Simulation summary

[a mean-field microkinetic model on RPBE//rev-vdW-DF2 (worse than guessing on published processes)] ruthenium thermal ALD on the Ru(0001) surface by alternating Ru(Me-amd)2(CO)2 and HCOOH pulses, doses: 10 Pa for 2 s then 100 Pa for 10 s, with 5 s purges, Me-amd: N,N'-dimethylacetamidinate (remark: this model missed its lab check; the model has no sink for the precursor's carbon, so any that stays limits growth; no growth of Ru; that may be false, as this functional puts deposition too far uphill): net Ru growth per cycle at 100 °C = 0.00 atoms/nm², net Ru growth per cycle at 200 °C = 0.00 atoms/nm², net Ru growth per cycle at 300 °C = 0.00 atoms/nm², net Ru growth per cycle at 400 °C = 0.00 atoms/nm²